Calculated properties

| Crystal | Case | Functional | Calculated band gap [eV] |
|---|---|---|---|
| cubic PbTiO3 | at 4 GPa | DFT (PBE) | 1.64 |
| 3R-MoS2 | under uniaxial strain of +3.6% in the [11-20] direction | GW (G₀W₀@PBE) | 1.10 |